Simulation summary

Within DFT-HSE06, the (P_N + Ca_Ga) complex in wurtzite GaN (net magnetization 0 μB (q = +3), 1 μB (q = +2), metastable geometry for q = +2) (remark: it has rearranged away from the named sites; one charge is never the lowest (negative U); the same atoms are lower as another defect; a lower electronic state was found; such energies were too low in their lab check) is found to have an E_em for electron capture at q = +3 (vertical, if radiative) of 0.41 eV and a vertical photoionization energy for hole emission from charge state +3 of 2.81 eV. Within DFT-HSE06, Y on Zr's site in HfZrO4 [Pc] (net spin 1 μB at charge 0 and 0 μB at charge -1) (remark: the same atoms are lower as another defect; such energies were too low in their lab check) is found to have an E_em for electron capture at q = 0 (vertical, if radiative) of 3.69 eV. The (H_i + C_i) complex in cubic diamond (C) (total magnetization (μB): 1 for q = 0, 0 for q = -1) was studied in DFT-HSE06 (remark: such energies were too low in their lab check), where its E_em for electron capture at q = 0 (vertical, if radiative) equals 0.99 eV, its E_abs for electron photoemission to the conduction band from q = -1 (vertical) equals 1.12 eV, its classical (Franck-Condon) emission energy for radiative hole capture at charge -1 equals 4.18 eV and its vertical photoionization energy for hole emission from charge state 0 equals 4.30 eV. Within DFT-HSE06, Se_O in bixbyite In2O3 [Ia-3] (net magnetization 1 μB (q = +3), 0 μB (q = +2), metastable geometry for q = +2) (remark: it has rearranged away from the named sites; one charge is never the lowest (negative U); such energies were too low in their lab check) is found to have an E_em for electron capture at q = +3 (vertical, if radiative) of 0.20 eV and an E_abs for electron photoemission to the conduction band from q = +2 (vertical) of 2.55 eV. Within HISS, the (Va_C + F_C) complex in 4H-CSi (both on k sites of C, spin moment 0 μB in charge state +3 and 1 μB in charge state +2, metastable in charge state +3) (remark: such values missed their lab check) is found to have an E_em for electron capture at q = +3 (vertical, if radiative) of 1.80 eV, an E_abs for electron photoemission to the conduction band from q = +2 (vertical) of 3.05 eV, a classical (Franck-Condon) emission energy for radiative hole capture at charge +2 of 0.63 eV and a vertical photoionization energy for hole emission from charge state +3 of 1.88 eV. Within DFT-r2SCAN, Tc on Zr's site in monoclinic ZrO2 [P21/c] (net spin 2 μB at charge -3 and 1 μB at charge -4, in a metastable form at charge -3) (remark: one charge is never the lowest (negative U); the host also self-traps holes; such energies were too low in their lab check) is found to have a classical (Franck-Condon) emission energy for radiative hole capture at charge -4 of 2.56 eV. Within DD-r2SCAN, Cr_Zn in wurtzite OZn (total magnetization (μB): 2 for q = +2, 3 for q = +1) (remark: such values missed their lab check) is found to have an E_em for electron capture at q = +2 (vertical, if radiative) of 0.31 eV, an E_abs for electron photoemission to the conduction band from q = +1 (vertical) of 3.00 eV, a classical (Franck-Condon) emission energy for radiative hole capture at charge +1 of 0.35 eV and a vertical photoionization energy for hole emission from charge state +2 of 3.04 eV. The (Va_O + Li_Ga) complex in monoclinic Ga2O3 (with the Ga site 4-coordinated by O (⟨d⟩ = 1.84 Å) and the O site 3-coordinated by Ga (⟨d⟩ = 1.91 Å), net spin moment 2 μ_B at q = +2, 1 μ_B at q = +1) was studied in DD-r2SCAN (remark: such values missed their lab check), where its E_em for electron capture at q = +2 (vertical, if radiative) equals 2.66 eV and its E_abs for electron photoemission to the conduction band from q = +1 (vertical) equals 5.43 eV. Pd_Ga in CuAu-type As2GaIn (total magnetization (μB): 0 for q = +1, 1 for q = 0) was studied in DFT-HSE06 (remark: such energies were too low in their lab check), where its E_em for electron capture at q = +1 (vertical, if radiative) equals 0.52 eV, its E_abs for electron photoemission to the conduction band from q = 0 (vertical) equals 0.63 eV and its vertical photoionization energy for hole emission from charge state +1 equals 0.11 eV. Within DFT-HSE06, Mg on Si's site next to Si on N's site in beta-Si3N4 [P63/m] (on the N site with 3 Si neighbours at a mean 1.73 Å, net spin 1 μB at charge 0 and 0 μB at charge -1, in a metastable form at charge -1) (remark: such energies were too low in their lab check) is found to have an E_em for electron capture at q = 0 (vertical, if radiative) of 1.04 eV, an E_abs for electron photoemission to the conduction band from q = -1 (vertical) of 2.77 eV, a classical (Franck-Condon) emission energy for radiative hole capture at charge -1 of 3.00 eV and a vertical photoionization energy for hole emission from charge state 0 of 4.73 eV. Within HISS, the (Co_i + Zn_Si) complex in diamond cubic Si [Fd-3m] (total magnetization (μB): 1 for q = 0, 2 for q = -1) (remark: the spin is unsure; such values missed their lab check) is found to have an E_em for electron capture at q = 0 (vertical, if radiative) of 0.72 eV, an E_abs for electron photoemission to the conduction band from q = -1 (vertical) of 1.05 eV, a classical (Franck-Condon) emission energy for radiative hole capture at charge -1 of 0.38 eV and a vertical photoionization energy for hole emission from charge state 0 of 0.70 eV. Within DD-r2SCAN, C on Al's site next to a vacancy of O in alpha-Al2O3 [R-3c] (net spin 2 μB at charge -1 and 1 μB at charge -2) (remark: the same atoms are lower as another defect; it has rearranged away from the named sites; such values missed their lab check) is found to have an E_em for electron capture at q = -1 (vertical, if radiative) of 2.44 eV, an E_abs for electron photoemission to the conduction band from q = -2 (vertical) of 6.26 eV, a classical (Franck-Condon) emission energy for radiative hole capture at charge -2 of 3.89 eV and a vertical photoionization energy for hole emission from charge state -1 of 7.71 eV. N_O in tetragonal HfO4Si [I4_1/amd] (net magnetization 1 μB (q = +2), 0 μB (q = +1), metastable geometry for q = +1) was studied in DD-r2SCAN (remark: one charge is never the lowest (negative U); the same atoms are lower as another defect; such values missed their lab check), where its E_em for electron capture at q = +2 (vertical, if radiative) equals 4.93 eV, its E_abs for electron photoemission to the conduction band from q = +1 (vertical) equals 7.67 eV, its classical (Franck-Condon) emission energy for radiative hole capture at charge +1 equals 0.92 eV and its vertical photoionization energy for hole emission from charge state +2 equals 3.65 eV. Tc_Ge in tetragonal GeO2 (total magnetization (μB): 2 for q = +1, 3 for q = 0) was studied in DD-r2SCAN (remark: such values missed their lab check), where its E_em for electron capture at q = +1 (vertical, if radiative) equals 2.45 eV, its E_abs for electron photoemission to the conduction band from q = 0 (vertical) equals 4.30 eV, its classical (Franck-Condon) emission energy for radiative hole capture at charge 0 equals 0.70 eV and its vertical photoionization energy for hole emission from charge state +1 equals 2.55 eV. Ge_La in A-type La2O3 (net magnetization 1 μB (q = 0), 0 μB (q = -1), metastable geometry for q = 0) was studied in DD-r2SCAN (remark: one charge is never the lowest (negative U); such values missed their lab check), where its E_em for electron capture at q = 0 (vertical, if radiative) equals 1.72 eV and its E_abs for electron photoemission to the conduction band from q = -1 (vertical) equals 4.39 eV. The (Va_O + Ca_Hf) complex in m-HfO2 (3-coordinate O site, mean O–Hf bond length 2.08 Å, spin-only moments 0 μB (charge +2) and 1 μB (charge +1), charge +1 in a higher-lying local minimum) was studied in DFT-HSE06 (remark: one charge is never the lowest (negative U); such energies were too low in their lab check), where its E_em for electron capture at q = +2 (vertical, if radiative) equals 0.68 eV and its E_abs for electron photoemission to the conduction band from q = +1 (vertical) equals 3.00 eV. Within DFT-HSE06, the (Na_i + Ge_Si) complex in alpha-quartz O2Si (net magnetization 1 μB (q = 0), 0 μB (q = -1), metastable geometry for q = 0) (remark: it has rearranged away from the named sites; one charge is never the lowest (negative U); such energies were too low in their lab check) is found to have an E_em for electron capture at q = 0 (vertical, if radiative) of 2.40 eV, an E_abs for electron photoemission to the conduction band from q = -1 (vertical) of 5.14 eV, a classical (Franck-Condon) emission energy for radiative hole capture at charge -1 of 2.68 eV and a vertical photoionization energy for hole emission from charge state 0 of 5.42 eV. Within DFT-HSE06, the (Sn_Ga + N_O) complex in monoclinic GaInO4Zn [P2/m] (with an ordered cation distribution, O site with local environment 2 Ga + 2 Zn, mean neighbour distance 2.03 Å, net spin moment 1 μB when the charge is +1 and 0 μB when it is 0, in a metastable geometry when it is 0) (remark: such energies were too low in their lab check) is found to have an E_em for electron capture at q = +1 (vertical, if radiative) of 0.50 eV, an E_abs for electron photoemission to the conduction band from q = 0 (vertical) of 2.61 eV, a classical (Franck-Condon) emission energy for radiative hole capture at charge 0 of 0.41 eV and a vertical photoionization energy for hole emission from charge state +1 of 2.52 eV. Os_Cd in zincblende CdTe [F-43m] (total magnetization (μB): 2 for q = 0, 3 for q = -1) was studied in HISS (remark: the spin is unsure; a lower electronic state was found; such values missed their lab check), where its E_em for electron capture at q = 0 (vertical, if radiative) equals 0.17 eV, its E_abs for electron photoemission to the conduction band from q = -1 (vertical) equals 0.63 eV, its classical (Franck-Condon) emission energy for radiative hole capture at charge -1 equals 1.22 eV and its vertical photoionization energy for hole emission from charge state 0 equals 1.68 eV. Within DD-r2SCAN, N_O in cubic Cu2O [Pn-3m] (total magnetization (μB): 2 for q = +1, 1 for q = 0) (remark: such values missed their lab check) is found to have an E_em for electron capture at q = +1 (vertical, if radiative) of 1.95 eV, an E_abs for electron photoemission to the conduction band from q = 0 (vertical) of 2.08 eV, a classical (Franck-Condon) emission energy for radiative hole capture at charge 0 of 0.06 eV and a vertical photoionization energy for hole emission from charge state +1 of 0.20 eV. Within DFT-r2SCAN, C_O in cassiterite (O2Sn) (net magnetization 1 μB (q = +5), 0 μB (q = +4), metastable geometry for q = +5) (remark: it has rearranged away from the named sites; one charge is never the lowest (negative U); the same atoms are lower as another defect; an unsure charge correction; one charge would lose its carrier to a band; such energies were too low in their lab check) is found to have an E_em for electron capture at q = +5 (vertical, if radiative) of 0.83 eV and a vertical photoionization energy for hole emission from charge state +5 of 0.94 eV. Within HISS, Fe_Y in cubic O3Y2 (Y site type: 6 × O at mean 2.28 Å, spin polarization 5 μB at q = 0 and 4 μB at q = -1) (remark: the host also self-traps holes; such values missed their lab check) is found to have a classical (Franck-Condon) emission energy for radiative hole capture at charge -1 of 2.22 eV and a vertical photoionization energy for hole emission from charge state 0 of 4.92 eV. Within DFT-HSE06, Ir_Ga in cubic AsGa (total magnetization (μB): 2 for q = 0, 3 for q = -1) (remark: the spin is unsure; such energies were too low in their lab check) is found to have an E_em for electron capture at q = 0 (vertical, if radiative) of 0.36 eV, an E_abs for electron photoemission to the conduction band from q = -1 (vertical) of 0.65 eV, a classical (Franck-Condon) emission energy for radiative hole capture at charge -1 of 0.70 eV and a vertical photoionization energy for hole emission from charge state 0 of 0.99 eV. Cr_Ti in antiferrodistortive O3SrTi (total magnetization (μB): 0 for q = +2, 1 for q = +1) was studied in DD-r2SCAN (remark: the same atoms are lower as another defect; a lower electronic state was found; depends on the cell's size; may include a distortion of the host itself; such values missed their lab check), where its E_em for electron capture at q = +2 (vertical, if radiative) equals 2.08 eV and its vertical photoionization energy for hole emission from charge state +2 equals 1.67 eV. Au_Ti in rutile O2Ti [P4_2/mnm] (m = 1 μB (q = 0) and 0 μB (q = -1), metastable geometry for q = 0 and -1) was studied in DFT-r2SCAN (remark: one charge is never the lowest (negative U); depends on the cell's size; the host also self-traps holes; a lower state was found; such energies were too low in their lab check), where its classical (Franck-Condon) emission energy for radiative hole capture at charge -1 equals 0.38 eV and its vertical photoionization energy for hole emission from charge state 0 equals 1.75 eV. Within DFT-HSE06, Zn on Al's site next to a vacancy of N in wurtzite AlN [P63mc] (net spin 1 μB at charge +1 and 0 μB at charge 0) (remark: such energies were too low in their lab check) is found to have an E_em for electron capture at q = +1 (vertical, if radiative) of 2.95 eV, an E_abs for electron photoemission to the conduction band from q = 0 (vertical) of 5.16 eV, a classical (Franck-Condon) emission energy for radiative hole capture at charge 0 of 0.43 eV and a vertical photoionization energy for hole emission from charge state +1 of 2.64 eV.